First-principles data

At the HSE06 on r²SCAN geometries level, an O atom (bonded to 2 In, 1 Ga and 1 Zn; 2.93 Å from the defect) at interstitial H (charge -1; as a hydroxyl; nearest metals Zn at 2.3 Å, Zn at 2.6 Å, Zn at 2.6 Å, In at 2.7 Å and Ga at 3.0 Å) in amorphous In-Ga-Zn oxide (In:Ga:Zn = 5:1:3) (remark: such values missed their lab check; a learned potential made the glass; it may ionize in a larger cell; metals trap two of the electrons, and in HSE06 such forms are almost never as stable as charge +1; the sign means little, as η is near 1) shows a ¹⁷O quadrupole coupling constant (C_Q) of 1.66 MHz.
At the r²SCAN with semicore states level, an O atom (bonded to 3 Ga at 1.82 to 1.99 Å) in amorphous Ga2O3 (defect-free, quenched sample 2) (remark: such values missed their lab check; a learned potential made the glass) shows a ¹⁷O quadrupole coupling constant (C_Q) of 5.07 MHz.
According to LAK on r²SCAN geometries, an O atom (bonded to 3 In; 3.36 Å from the defect) at interstitial H (charge +1; as a hydroxyl; nearest metals In at 2.3 Å, In at 2.6 Å, In at 2.7 Å, In at 2.7 Å and Ga at 3.0 Å) in In-Ga-Zn oxide (amorphous, 2:2:1 metal atomic ratio) (remark: such values missed their lab check; a learned potential made the glass; includes a lasting rearrangement of the glass) has a ¹⁷O quadrupole coupling constant (C_Q) of 3.51 MHz.
According to LAK on r²SCAN geometries, an O atom (bonded to 2 In, 1 Ga and 1 Zn; to 1 In, 1 Ga and 1 Zn without the defect; 3.91 Å from the defect) at interstitial H (charge -1; as a hydroxyl; nearest metals Ga at 2.3 Å, Ga at 2.3 Å, Zn at 2.4 Å, Zn at 2.5 Å and In at 3.2 Å) in a-InGaZnO4 (cooling rate 270 K/ps) (remark: such values missed their lab check; a learned potential made the glass; metals trap two of the electrons, and in HSE06 such forms are almost never as stable as charge +1; includes a lasting rearrangement of the glass) has a ¹⁷O quadrupole coupling constant (C_Q) of 2.62 MHz.
According to HSE06 on r²SCAN geometries, an O atom (bonded to 1 In, 1 Ga and 1 Zn; to 2 In, 1 Ga and 1 Zn without the defect; 2.84 Å from the defect) at an O vacancy (charge 0; the missing O was bonded to 3 In and 1 Zn; nearest metals Zn at 1.7 Å, In at 1.8 Å, In at 2.2 Å, In at 2.6 Å and Zn at 3.5 Å) in In-Ga-Zn oxide (amorphous, 2:1:1 metal atomic ratio) (remark: such values missed their lab check; a learned potential made the glass) has a ¹⁷O quadrupole coupling constant (C_Q) of 4.86 MHz.
At the r²SCAN level, an O atom (bonded to 1 In and 3 Zn; 3.28 Å from the defect) at an O vacancy (charge +2; the missing O was bonded to 2 In and 2 Zn; nearest metals In at 1.8 Å, Zn at 2.2 Å, Zn at 2.5 Å, In at 2.9 Å and Zn at 3.2 Å) in amorphous In-Zn-O with In:Zn = 1:5 (remark: such values missed their lab check; a learned potential made the glass) shows a ¹⁷O quadrupole coupling constant (C_Q) of 2.88 MHz and a quadrupolar asymmetry of 0.62.
According to HSE06 on r²SCAN geometries, an O atom (bonded to 2 Ga and 1 Zn at 1.84 to 1.96 Å) in amorphous Ga-Zn oxide (Ga:Zn = 5:1) (defect-free, quenched sample 2) (remark: such values missed their lab check; a learned potential made the glass) has a ¹⁷O quadrupole coupling constant (C_Q) of 5.22 MHz.
At the HSE06 on r²SCAN geometries level, an O atom (bonded to 2 In and 1 Zn; 3.61 Å from the defect) at an O vacancy (charge 0; the missing O was bonded to 1 Ga and 2 Zn; nearest metals Ga at 1.5 Å, Zn at 1.6 Å, Zn at 1.7 Å, Zn at 3.2 Å and Ga at 3.3 Å) in In-Ga-Zn oxide (amorphous, 1:1:2 metal atomic ratio) (remark: such values missed their lab check; a learned potential made the glass) shows a ¹⁷O quadrupole coupling constant (C_Q) of 5.51 MHz.
At the HSE06 on r²SCAN geometries level, an O atom (bonded to 3 In; 2.89 Å from the defect) at interstitial H (charge -1; as a hydroxyl; nearest metals Ga at 2.5 Å, In at 2.6 Å, Ga at 2.8 Å, In at 3.2 Å and In at 3.3 Å) in amorphous In-Ga-O with In:Ga = 1:1 (remark: such values missed their lab check; a learned potential made the glass; metals trap two of the electrons, and in HSE06 such forms are almost never as stable as charge +1) shows a ¹⁷O quadrupole coupling constant (C_Q) of 4.95 MHz.
At the LAK on r²SCAN geometries level, an O atom (bonded to 2 In and 2 Zn; 3.37 Å from the defect) at an O vacancy (charge 0; the missing O was bonded to 1 In and 3 Zn; nearest metals In at 1.5 Å, Zn at 1.8 Å, Zn at 1.9 Å, Zn at 2.6 Å and Zn at 3.0 Å) in amorphous In-Ga-Zn oxide (In:Ga:Zn = 5:1:6) (remark: such values missed their lab check; a learned potential made the glass) shows a ¹⁷O quadrupole coupling constant (C_Q) of 2.51 MHz.
According to LAK on r²SCAN geometries, an O atom (bonded to 1 In and 2 Ga at 1.83 to 2.16 Å) in In-Ga-Zn oxide (amorphous, 2:3:1 metal atomic ratio) (defect-free, quenched sample 1) (remark: such values missed their lab check; a learned potential made the glass; the sign means little, as η is near 1) has a ¹⁷O quadrupole coupling constant (C_Q) of 3.45 MHz.
At the r²SCAN with semicore states level, an O atom (bonded to 1 In, 1 Ga and 1 Zn at 1.84 to 2.06 Å) in In-Ga-Zn oxide (amorphous, 3:1:2 metal atomic ratio) (defect-free, quenched sample 5) (remark: such values missed their lab check; a learned potential made the glass) shows a ¹⁷O quadrupole coupling constant (C_Q) of 5.59 MHz.
At the HSE06 on r²SCAN geometries level, an O atom (bonded to 2 Ga and 2 Zn at 1.90 to 2.16 Å) in amorphous Ga-Zn oxide (Ga:Zn = 2:1) (defect-free, quenched sample 1) (remark: such values missed their lab check; a learned potential made the glass) shows a ¹⁷O quadrupole coupling constant (C_Q) of 4.26 MHz.
According to LAK on r²SCAN geometries, an O atom (bonded to 1 In, 1 Ga and 2 Zn; 3.40 Å from the defect) at an O vacancy (charge +2; the missing O was bonded to 1 In and 2 Ga; nearest metals Ga at 2.3 Å, In at 2.3 Å, Ga at 2.8 Å, Ga at 3.2 Å and Ga at 3.2 Å) in In-Ga-Zn oxide (amorphous, 1:3:2 metal atomic ratio) (remark: such values missed their lab check; a learned potential made the glass) has a ¹⁷O quadrupole coupling constant (C_Q) of -2.81 MHz.
According to HSE06 on r²SCAN geometries, an O atom (bonded to 3 In; 2.77 Å from the defect) at interstitial H (charge -1; as H on metal; nearest metals In at 1.8 Å, In at 2.7 Å, In at 2.7 Å, In at 3.1 Å and In at 3.1 Å) in In-Ga-Zn oxide (amorphous, 10:1:1 metal atomic ratio) (remark: such values missed their lab check; a learned potential made the glass; usually not the lowest form at this charge) has a ¹⁷O quadrupole coupling constant (C_Q) of 5.12 MHz.
According to LAK on r²SCAN geometries, an O atom (bonded to 4 In; to 3 In without the defect; 3.36 Å from the defect) at interstitial H (charge -1; as a hydroxyl; nearest metals In at 2.5 Å, Zn at 2.6 Å, In at 2.7 Å, In at 2.9 Å and In at 2.9 Å) in amorphous In-Zn oxide (In:Zn = 2:1) (remark: such values missed their lab check; a learned potential made the glass; it may ionize in a larger cell; metals trap two of the electrons, and in HSE06 such forms are almost never as stable as charge +1; includes a lasting rearrangement of the glass) has a ¹⁷O quadrupole coupling constant (C_Q) of -2.88 MHz.
At the HSE06 on r²SCAN geometries level, an O atom (bonded to 1 In, 1 Ga and 1 Zn; 3.94 Å from the defect) at interstitial H (charge +1; as a hydroxyl; nearest metals Zn at 2.3 Å, Zn at 2.4 Å, In at 2.7 Å, In at 2.8 Å and Ga at 2.9 Å) in In-Ga-Zn oxide (amorphous, 4:2:3 metal atomic ratio) (remark: such values missed their lab check; a learned potential made the glass; the structure isn't a minimum in HSE06; includes a lasting rearrangement of the glass) shows a ¹⁷O quadrupole coupling constant (C_Q) of 4.59 MHz.
According to HSE06 on r²SCAN geometries, an O atom (bonded to 4 Ga; 2.54 Å from the defect) at interstitial H (charge +1; as a hydroxyl; nearest metals Ga at 2.4 Å, Ga at 2.5 Å, In at 2.5 Å, Ga at 2.8 Å and Ga at 2.9 Å) in amorphous In-Ga-O with In:Ga = 1:5 (remark: such values missed their lab check; a learned potential made the glass) has a ¹⁷O quadrupole coupling constant (C_Q) of 2.94 MHz.
At the r²SCAN level, an O atom (bonded to 2 In and 2 Zn; 2.87 Å from the defect) at an O vacancy holding one H (charge -1; as H on metal; the missing O was bonded to 2 In and 1 Zn; nearest metals In at 1.9 Å, Zn at 2.1 Å, In at 2.2 Å, In at 3.2 Å and Zn at 3.6 Å) in amorphous In-Zn oxide (In:Zn = 1:1) (remark: such values missed their lab check; a learned potential made the glass; the structure isn't a minimum in HSE06; it may ionize in a larger cell; metals trap two of the electrons, and in HSE06 such forms are almost never as stable as charge +1) shows a ¹⁷O quadrupole coupling constant (C_Q) of 1.37 MHz and a quadrupolar asymmetry of 0.82.
At the LAK on r²SCAN geometries level, an O atom (bonded to 2 Ga and 1 Zn; 3.89 Å from the defect) at interstitial H (charge -1; as H on metal; nearest metals Ga at 1.6 Å, Zn at 2.4 Å, Ga at 3.0 Å, Ga at 3.2 Å and Zn at 3.3 Å) in amorphous Ga-Zn-O with Ga:Zn = 1:1 (remark: such values missed their lab check; a learned potential made the glass; usually not the lowest form at this charge) shows a ¹⁷O quadrupole coupling constant (C_Q) of 3.90 MHz.
At the HSE06 on r²SCAN geometries level, an O atom (neighbours In at 2.15 Å (which has 5 O), In at 2.16 Å (4 O), In at 2.23 Å (5 O), In at 2.30 Å (7 O); 2.69 Å from the defect) at an O vacancy holding two H (charge 0; as two H on metals; the missing O was bonded to 4 In; nearest metals In at 2.1 Å, In at 2.4 Å, In at 2.7 Å, In at 2.8 Å and In at 3.5 Å) in am-In2O3 (remark: such values missed their lab check; a learned potential made the glass; includes a lasting rearrangement of the glass) shows a ¹⁷O quadrupole coupling constant (C_Q) of -2.82 MHz and a quadrupolar asymmetry of 0.74.
At the HSE06 on r²SCAN geometries level, an O atom (bonded to 2 In and 2 Zn at 1.91 to 2.36 Å) in amorphous In-Zn-O with In:Zn = 1:2 (defect-free, quenched sample 1) (remark: such values missed their lab check; a learned potential made the glass) shows a ¹⁷O quadrupole coupling constant (C_Q) of 2.37 MHz.
According to HSE06 on r²SCAN geometries, an O atom (neighbours In at 2.14 Å (which has 5 O), In at 2.18 Å (5 O), In at 2.22 Å (4 O), In at 2.23 Å (5 O); 2.48 Å from the defect) at an O vacancy (charge 0; the missing O was bonded to 3 In; nearest metals In at 1.5 Å, In at 1.9 Å, In at 2.9 Å, In at 3.5 Å and In at 3.7 Å) in In-Ga-Zn oxide (amorphous, 4:1:1 metal atomic ratio) (remark: such values missed their lab check; a learned potential made the glass; the structure isn't a minimum in HSE06; the sign means little, as η is near 1) has a ¹⁷O quadrupole coupling constant (C_Q) of 1.13 MHz and a quadrupolar asymmetry of 0.95.
According to r²SCAN, an O atom (bonded to 2 In and 2 Ga; 3.78 Å from the defect) at an O vacancy (charge 0; the missing O was bonded to 1 In and 2 Ga; nearest metals Ga at 1.3 Å, Ga at 1.6 Å, In at 2.2 Å, In at 3.4 Å and Ga at 3.4 Å) in In-Ga-Zn oxide (amorphous, 1:4:1 metal atomic ratio) (remark: such values missed their lab check; a learned potential made the glass) has a ¹⁷O quadrupole coupling constant (C_Q) of 2.10 MHz and a quadrupolar asymmetry of 0.65.